Simulation summary

Task: estimate the rev-vdW-DF2 result for O<sub>3</sub>(ads) on O-precovered Ir(211) with an O areal density of 9.1 × 10^14 cm⁻² (slab cell with a surface area of 1.09 nm²) (remark: the layer rearranges into a higher form than its reference, and a lower one may exist; an adsorbed state may be short-lived; it may split as it lands; the layer has a lower arrangement that the search missed; the search may have missed a lower arrangement of the layer).
Answer: shortest adsorbate-to-substrate O–Ir bond distance 1.93 angstrom and longest O–O bond in the adsorbed species 1.52 angstrom